Task: estimate the HSE06+D3 result for RuO₄ (#15).
Answer: average electron effective mass 2.35 m_e

Task: estimate the DFT-LDA result for Al₃Ga₄As₇ (#146) (at 4 GPa) (remark: doubtful: the result may owe much to the strain of another method's geometry).
Answer: average electron effective mass 0.33 m_e

Q: What does GGA-PBEsol give for CuAuK₄AsP (#8) (at 1 GPa)?
A: The average electron effective mass is 0.31 m_e.

Q: What does DFT-LDA give for Zr₂SrBaO₆ (#121)?
A: The average electron effective mass is 0.71 m_e.

Task: estimate the mTASK result for ZnHg₂Be₂Te₅ (#119).
Answer: average electron effective mass 0.17 m_e

Task: estimate the r2SCAN+rVV10 result for Al₂Ge₂TeSe (#10).
Answer: average electron effective mass 0.33 m_e

Q: What does optPBE-vdW give for Li₂RbCsBr₄ (#44) (+3.6% shear strain between [100] and [010])?
A: The average electron effective mass is 0.38 m_e.

Q: What does PBEsol+D3 give for BiBa₂Sb₃O₈ (#8)?
A: The average electron effective mass is 1.91 m_e.

Q: What does HSE06 hybrid DFT give for LiC₂Se₂ (#12)?
A: The average electron effective mass is 0.59 m_e.

Q: What does r2SCAN meta-GGA give for AuCuCs₂Cl₂Br₄ (#139) (-3% uniaxial strain along [100])?
A: The average electron effective mass is 0.24 m_e.

Task: estimate the rev-vdW-DF2 result for Te (P41) (remark: doubtful: the gap is so narrow that the bands may be inverted).
Answer: average electron effective mass 0.11 m_e
In the lab, Te (P3121) shows an electron mass of 0.08 m_e.

Task: estimate the rVV10 result for C₁₆H₁₁N₃ (#2) (at 3 GPa).
Answer: average electron effective mass 4.05 m_e

Q: What does MN12-L give for Nb₂SrSe₆ (#162) (remark: doubtful)?
A: The average electron effective mass is 0.98 m_e.

Task: estimate the MS2 result for YbRbS₂ (#194).
Answer: average electron effective mass 0.54 m_e

Task: estimate the rev-vdW-DF2 result for GaBr₂I (#12) (at 6 GPa) (remark: doubtful).
Answer: average electron effective mass 0.67 m_e

Task: estimate the r2SCAN meta-GGA result for AgK₂Cs₃Sb₂ (#166).
Answer: average electron effective mass 0.21 m_e

Q: What does GGA-PBEsol give for HgCdS₂ (#33) (+1.5% biaxial strain in the (001) plane, other dimensions held) (remark: doubtful: the gap is so narrow that the bands may be inverted)?
A: The average electron effective mass is 0.04 m_e.

Task: estimate the r2SCAN meta-GGA result for Cd₂TeSO₈ (#115).
Answer: average electron effective mass 0.51 m_e

Q: What does r2SCAN+D3(BJ) give for As₂S₂Se (#166) (remark: doubtful)?
A: The average electron effective mass is 0.19 m_e.

Q: What does r2SCAN meta-GGA give for GaKBr₆ (#1) (-3% uniaxial strain along [001], other dimensions held) (remark: doubtful: the k-points may have missed a band edge, or a crossing of bands)?
A: The average electron effective mass is 1.98 m_e.

Q: What does HLE17 give for MgC₂ (#136) (+3% biaxial strain in the (100) plane, other dimensions held)?
A: The average electron effective mass is 0.53 m_e.

Q: What does GLLB-SC give for CaSr₂B₂Se₆ (#12)?
A: The average electron effective mass is 0.93 m_e.

Task: estimate the r2SCAN+rVV10 result for NO₂ (#14) (remark: doubtful).
Answer: average electron effective mass 3.92 m_e

Q: What does GAM give for Sr5PbSe6 (P-31m) (remark: doubtful)?
A: The average electron effective mass is 0.88 m_e.

Task: estimate the r2SCAN meta-GGA result for SrBi2SnO6 (R3) (-2.4% biaxial strain in the (10-10) plane).
Answer: average electron effective mass 1.00 m_e

Q: What does r2SCAN+D3(BJ) give for MgGeO₃ (#11) (at 3 GPa)?
A: The average electron effective mass is 0.38 m_e.

Task: estimate the GGA-PBEsol result for HgCs₂Se₂ (#12) (+2.4% biaxial strain in the (001) plane).
Answer: average electron effective mass 0.37 m_e

Task: estimate the rVV10 result for CH₃N₃O₂Se (#2) (+0.8% biaxial strain in the (010) plane).
Answer: average electron effective mass 2.62 m_e

Task: estimate the GGA-PBEsol result for 3R-AlAgO₂ (-1.5% uniaxial strain along [11-20]).
Answer: average electron effective mass 0.50 m_e

Q: What does HSE06 hybrid DFT give for Pb₂GeBr₆ (#166)?
A: The average electron effective mass is 0.51 m_e.

Q: What does GGA-PBEsol give for Sc₂CdSiO₆ (#146) (on the lattice of CdIn2SiO6)?
A: The average electron effective mass is 0.55 m_e.

Task: estimate the r2SCAN meta-GGA result for Na₂TeCl₄Br₂ (#139).
Answer: average electron effective mass 0.50 m_e